First-principles data

## NaLiReCl6 (P-31c)
r2SCAN meta-GGA results
sizes of spin moments (with spin-orbit coupling, Re): 1.79 μB

## monoclinic UCs2Cl2F4 (C2/m)
r2SCAN+U results
sizes of spin moments (with spin-orbit coupling, U): 1.54 μB
net spin moment (with spin-orbit coupling): 1.90 μB per formula unit

## orthorhombic ReY3O7 (C222_1)
r2SCAN meta-GGA results
sizes of spin moments (with spin-orbit coupling, Re): 0.80 μB

## tetragonal IrFeTi2 (P4/mmm)
r2SCAN meta-GGA results
sizes of spin moments (with spin-orbit coupling, Ti): 0.45 μB
sizes of spin moments (with spin-orbit coupling, Fe): 2.03 μB
sizes of spin moments (with spin-orbit coupling, Ir): 0.18 μB
net spin moment (with spin-orbit coupling): 0.88 μB per formula unit

## tetragonal PtRhFeMo (I-4m2)
r2SCAN meta-GGA results
sizes of spin moments (with spin-orbit coupling, Mo): 0.56 μB
sizes of spin moments (with spin-orbit coupling, Fe): 3.06 μB
net spin moment (with spin-orbit coupling): 2.49 μB per formula unit

## orthorhombic GaIrV (Cmcm)
r2SCAN meta-GGA results
sizes of spin moments (with spin-orbit coupling, V): 1.13 μB

## orthorhombic Pt4Eu5 (Pnma)
r2SCAN meta-GGA results
sizes of spin moments (with spin-orbit coupling, Eu): 6.71 μB
net spin moment (with spin-orbit coupling): 34.80 μB per formula unit

## tetragonal AuAg2Mn (I4/mmm)
r2SCAN meta-GGA results
sizes of spin moments (with spin-orbit coupling, Mn): 4.32 μB

## CrPt7 (Fm-3m)
r2SCAN meta-GGA results
sizes of spin moments (with spin-orbit coupling, Cr): 3.37 μB
net spin moment (with spin-orbit coupling): 4.29 μB per formula unit

## monoclinic Au6PtMn (C2/m)
r2SCAN meta-GGA results
sizes of spin moments (with spin-orbit coupling, Mn): 4.32 μB
net spin moment (with spin-orbit coupling): 4.46 μB per formula unit

## Cu2CoSnS4 (I-42m)
r2SCAN meta-GGA results
sizes of spin moments (with spin-orbit coupling, Co): 2.24 μB

## monoclinic SnUNa2S4 (P2/m)
r2SCAN meta-GGA results
sizes of spin moments (with spin-orbit coupling, U): 1.81 μB

## monoclinic SnMnF4 (C2)
r2SCAN+U+rVV10 results
sizes of spin moments (with spin-orbit coupling, Mn): 4.22 μB

## Pu2Ni17 (P63/mmc)
r2SCAN meta-GGA results
sizes of spin moments (with spin-orbit coupling, Pu): 4.40 μB
sizes of spin moments (with spin-orbit coupling, Ni): 0.59 μB
net spin moment (with spin-orbit coupling): 0.93 μB per formula unit

## cubic perovskite PuBaO3
r2SCAN+U results
sizes of spin moments (with spin-orbit coupling, Pu): 3.36 μB

## cubic PuCrBa2O6 (Fm-3m)
r2SCAN+U results
sizes of spin moments (with spin-orbit coupling, Cr): 2.45 μB
sizes of spin moments (with spin-orbit coupling, Pu): 2.51 μB
net spin moment (with spin-orbit coupling): 0.17 μB per formula unit

## triclinic MoO2Te (P-1)
r2SCAN+U results
sizes of spin moments (with spin-orbit coupling, Mo): 1.79 μB

## orthorhombic AgCeKTe4 (Pmmn)
r2SCAN+rVV10 results
sizes of spin moments (with spin-orbit coupling, Ce): 0.95 μB

## BaMg2PtGa (P4/mmm)
r2SCAN meta-GGA results
sizes of spin moments (with spin-orbit coupling, Ba): 0.18 μB
net spin moment (with spin-orbit coupling): 0.89 μB per formula unit

## monoclinic NbHgI6 (C2/m)
r2SCAN+rVV10 results
sizes of spin moments (with spin-orbit coupling, Nb): 0.64 μB

## monoclinic PuTl2Te3 (C2/m)
r2SCAN+rVV10 results
sizes of spin moments (with spin-orbit coupling, Pu): 4.45 μB

## monoclinic WRb3I2F6 (C2/m)
r2SCAN+U results
sizes of spin moments (with spin-orbit coupling, W): 0.41 μB
net spin moment (with spin-orbit coupling): 0.93 μB per formula unit

## CsCuPuS3 (Cmcm)
r2SCAN+rVV10 results
sizes of spin moments (with spin-orbit coupling, Pu): 3.89 μB
net spin moment (with spin-orbit coupling): 3.86 μB per formula unit

## orthorhombic IrNiFe14 (Cmmm)
r2SCAN meta-GGA results
sizes of spin moments (with spin-orbit coupling, Ni): 1.08 μB
sizes of spin moments (with spin-orbit coupling, Ir): 0.75 μB
net spin moment (with spin-orbit coupling): 40.10 μB per formula unit